Simulation summary

With transition-state theory on optB88-vdW//r2SCAN+rVV10 (no better than guessing on published processes), we obtain for the initial uptake of MoCl5 after the inhibitor aniline (100 Pa; a full layer wherever it stays) on bare Mo(110) versus α-cristobalite SiO2(101) with 4.9 NH2 per nm² (precursor at 10 Pa) (remark: r2SCAN+rVV10 missed its lab check on sticking probabilities; first steps on ideal surfaces, not a film's selectivity; the slab has a lower form; this approach missed its lab check on selectivity) a log10 of the uptake rate on Mo(110) over that on aminated cristobalite (250 °C) of 0.0 and a log10 of the uptake rate on Mo(110) over that on aminated cristobalite (550 °C) of -1.9.